formula & space group & theory & remark & energy of mixing from CaMgSi3 and CaMgGe3 in the Pmn21 structure [meV/atom] \\
\hline
Ca2Mg2Si3Ge3 & Pm & DFT-LDA & doubtful: it includes the strain energy of another functional's geometry & -34.30 \\